optB86b-vdW predicts that N₇Sc₆Y (R-3m) (remark: doubtful: it includes the strain energy of another functional's geometry) has a ΔEf of -2.1 eV per atom.